crystal & symmetry & theory & K0 [GPa] \\
\hline
Hf10Si6C & P-31m & PET-MAD-S 1.6 (machine-learned potential) & 135 \\